1. V5Al3 (C2/m), molybdenum atom occupying a vanadium lattice site (next to 4 Al and 8 V), site fraction 1/20: DFT-PBEsol density of states within about 0.4 eV of the Fermi level 0.878 states/eV per atom
2. Al2TaNbO8 (Cm), neutral aluminum vacancy (site 1 of 2), 36-atom supercell, elemental reference states: DFT (LDA) (remark: doubtful: it includes the strain energy of another functional's geometry) defect formation energy 14.59 eV
3. Li2IrCl6 (R-3): r2SCAN+rVV10 lattice constant a 6.160 Å, lattice constant c 16.81 Å
4. β-calcium tetraborate: hybrid DFT (HSE06) lattice constant a 10.60 Å, lattice constant b 4.367 Å, lattice constant c 4.188 Å
5. MnB2TiO6 (R-3): hybrid DFT (HSE06) energy of formation -2.63 eV per atom
6. Y4SnPTe2 (P2/m), Se substituting for Te (site 1 of 2), 1 in 8: DFT (r2SCAN) lattice constant a 7.397 Å, lattice constant b 4.257 Å, lattice constant c 7.484 Å, mean distance from the doped site to its 6 nearest neighbours 3.108 Å, change in volume per atom -1.008 %
7. VFeCoGa (F-43m): r2SCAN+rVV10 density of states within about 0.4 eV of the Fermi level 0.642 states/eV per atom, spin polarisation near the Fermi level 46.54 %, largest spin moment on one atom 1.014 μB
8. SnGe2 (C2/m), (100)-oriented surface, H-capped slab of thickness 9.0 Å: DFT (r2SCAN) surface energy relative to the bulk and H2 molecules 0.724 J/m²
9. In3Ga3SeTe5 (Cm), two-dimensional structure, number of layers: 1: rVV10 (remark: doubtful) ionization potential 5.23 eV
10. zinc molybdenum oxide (C2/m), chlorine atom occupying an oxygen lattice site (site 3 of 5), site fraction 1/16: DFT (r2SCAN) net spin moment of the cell 1 μB
11. VCoSi (Pnma): DFT-PBEsol density of states within about 0.4 eV of the Fermi level 0.750 states/eV per atom
12. ScGa2AlN4 (Pm): GW (G₀W₀@PBE) theoretical band gap 3.91 eV